{"compound": "RbAg2RhF6", "space_group": "R-3", "system": "+1.6% biaxial strain in the (11-20) plane, other dimensions held", "method": "r²SCANh", "computed band gap [eV]": 3.23}
{"compound": "Be2SrP2", "space_group": "P-3m1", "method": "HSEsol", "computed band gap [eV]": 1.15}
{"compound": "ScZnAgSe3", "space_group": "Cm", "system": "on the lattice of AgZnGaSe3", "method": "DFT-HSE06", "computed band gap [eV]": 2.30}
{"compound": "Ga2Ag3Ca", "space_group": "P6/mmm", "method": "DFT-r2SCAN", "computed band gap [eV]": 0.00}